DFT results

ωB97M-V/SMD//B3LYP-D4 run on wet-etch step in which aqueous OH⁻ breaks the Si-O bond of the SiO₂ cluster model Si(OSiH₃)(OH)₂-OSiH₃, 4 extra explicit H2O, [etchant] = 1 M, associative pathway (remark: this method missed its lab check; the change with temperature is unreliable) finished: free energy of activation ΔG_act (80 °C, max. rise from reactants or any prior minimum) = 65.1 kJ/mol, log10 k (Eyring, per bond, k in s⁻¹, 80 °C, 1 M etchant) = 3.2
RPBE//r²SCAN+rVV10 run on bulk PdCl2 [Pnnm], etch reaction PdCl2(s) + 2 HBr(g) → PdBr2(g) + 2 HCl(g) (remark: only r2SCAN+rVV10 has a lab check's verdict; another spin state is close in energy) finished: energy of the overall reaction per atom removed = 0.86 eV